Simulation summary

Formula; Symmetry; System; Functional; Remark; Result
rhombohedral Cd3Zn4Te7; R3m; neutral V(Cd) (site 3 of 3), 42-atom cell, from the pure elements; GGA-PBEsol; -; defect formation energy 2.07 eV
monoclinic TaTi5O12; C2/m; neutral V(O) (site 2 of 5), 36-atom cell, from the pure elements; r²SCAN; -; defect formation energy 6.16 eV
monoclinic HfVSi2O7; C2; F(O) (site 1 of 4), 1 in 21; HSE; doubtful: it includes the strain energy of another functional's geometry; energy of substitution 3.44 eV
triclinic KMgSbBr5Cl; P1; -; r²SCAN; -; K_0 15 GPa
AuCoO2; P63/mmc; neutral Co vacancy, 32-atom cell; GGA-PBEsol; doubtful: the moment doesn't fit the electron count, so bands are partly filled on this k-mesh; "net spin magnetic moment per cell 1.348 μ_B; maximum atom-resolved spin moment 0.312 μ_B"
cadmium(II) oxide; -; (10-10) film, about 13 Å thick, with Se for the outermost O; r²SCAN; -; E_vac − E_F 5.06 eV
trigonal NbMo3Al2C2; P3m1; Sn(Al) (next to 6 Al, 3 Mo and 3 Nb), 1 in 8; r2SCAN-L; doubtful: it includes the strain energy of another functional's geometry; energy of substitution 0.98 eV
Sc2FeIr5B2; P4/mbm; Ga substituting for B, 1 in 8; r²SCAN; -; energy of substitution 1.80 eV
trigonal Y3ScC2Se2; P3m1; -; PET-MAD-S 1.6 (machine-learned potential); -; enthalpy of formation -1.40 eV per atom
rhombohedral Nb2Co3Zn2; R-3m; (0001) surface plane, 6.3 Å film; BLYP; -; "density of electronic states g(E) within roughly 0.2 eV on either side of the Fermi level 0.472 states/eV per atom; maximum atom-resolved spin moment 0.017 μ_B"
MoPt3Cu2; P4/mmm; -; OFR2; -; density of electronic states g(E) within roughly 0.2 eV on either side of the Fermi level 0.618 states/eV per atom
PtPdAgB; R3m; neutral Pt vacancy, 28-atom cell; HSE; -; density of electronic states g(E) within roughly 0.4 eV on either side of the Fermi level 0.186 states/eV per atom
monoclinic CaH2PbO2Br2; Cm; (010) surface plane, 5.8 Å film; GGA-PBEsol; -; ionization potential (IP) 6.31 eV
elpasolite Rb2NaAlF6; Fm-3m; As substituting for Al, 1 in 4; vdW-DF3-opt2; -; energy of substitution 7.06 eV
orthorhombic scandium sesquitelluride; Immm; (010) surface plane, 14.4 Å film; BEEF-vdW; doubtful: it includes the strain energy of another functional's geometry; surface energy 0.29 J m-2
tetragonal FeCo3Ga2; P4/mmm; -; HSE; -; computed bandgap 0.00 eV
MgNi5Te6; P-31m; -; MACE-MPA-0 (machine-learned potential); -; volume 19.9 Å3/atom
trigonal Nb3WCN3; P3m1; -; LDA; -; density of electronic states g(E) within roughly 0.4 eV on either side of the Fermi level 0.186 states/eV per atom
orthorhombic V5Au; Cmmm; -; r²SCAN; -; density of electronic states g(E) within roughly 0.4 eV on either side of the Fermi level 0.956 states/eV per atom
monoclinic Ti6Ni2N; C2/m; (100) surface plane, 20.1 Å film; r²SCAN; -; "mean nearest-neighbour distance 2.227 Å; film thickness (nucleus to nucleus) 20.44 Å; shortest nearest-neighbor distance 2.042 Å"
tetragonal HgZn4S5; I-4; neutral V(Hg), 40-atom cell; HSE; doubtful: the run may have ended in a false, metastable or unconverged electronic or spin state; "computed max. energy gap near E_F 2.606 eV; computed energy separation between the highest filled and lowest empty states 0.000 eV; net spin magnetic moment per cell 0.250 μ_B; maximum atom-resolved spin moment 0.045 μ_B"
orthorhombic Ba2MgP2; Ibam; S(P), 1 in 12; mBEEF; doubtful: it includes the strain energy of another functional's geometry; energy of substitution -0.71 eV
tetragonal CrRh2Sn; I4/mmm; neutral V(Sn), 32-atom cell; r²SCAN; -; "average nearest-neighbor outward relaxation at the defect site -0.079 Å; displacement d_max of the most displaced host atom 0.112 Å"
tetragonal Nb5CrMn4; P4/mmm; (110) surface plane, 8.6 Å film; AM05; -; E_vac − E_F 4.17 eV